Crystal & System & Method & Remark & Result \\
\hline
a free-standing (001) film of 6 cation layers cut from tetragonal (P42/nmc) Hf0.5Zr0.5O2 & indexed on a 3.6 × 3.6 × 5.2 Å cell, Hf and Zr in alternate planes, with 4 H2O taken up on each face per 26 Å² cell & one-shot HSE06 on r2SCAN+rVV10 orbitals and geometries & the same calculation in r2SCAN+rVV10 missed its lab check; the bare film is only metastable; it may have no barrier to the lower form; only metastable & ΔE_ads per H2O vs. the bare slab (exothermic if negative) -0.703 eV \\
t-HfO2 (101) slab in vacuum (P42/nmc, 5 cation layers) & H2O adsorbed on both surfaces at 1 per 45 Å² each, indexed to lattice parameters 3.6, 3.6 and 5.2 Å & PBEsol on r2SCAN+rVV10 geometries & the same calculation in r2SCAN+rVV10 missed its lab check; the bare film is only metastable & ΔE_ads per H2O vs. the bare slab (exothermic if negative) -1.725 eV \\
free-standing (011) slab of polar orthorhombic (Pca21) ZrO2 with 8 cation layers & polar axis along c, each face with 3 extra O in peroxide form per 38 Å² surface cell & PBEsol on r2SCAN+rVV10 geometries & not checked against measurements; includes the effect of the field from its faces' net charge; the bare film is only metastable & surface peroxide formation energy E_f per extra O atom (bare slab reference, O2 reservoir, negative if favorable) 0.296 eV \\